DFT results

formula & symmetry & method & result \\
\hline
BaZrTeO$_6$ & P$\bar{3}$1c & r2SCAN & rms displacement at 298 K (O, c) 0.105 Å; rms displacement at 298 K (O, perpendicular to c) 0.101 Å \\
Sr$_2$CoRhO$_6$ & C2/m & r²SCAN+U & vibrational free energy (50 K) 56 meV/atom; vibrational free energy (100 K) 54 meV/atom; vibrational free energy (200 K) 43 meV/atom; vibrational free energy (298 K) 23 meV/atom; vibrational free energy (600 K) -75 meV/atom; vibrational free energy (1000 K) -261 meV/atom \\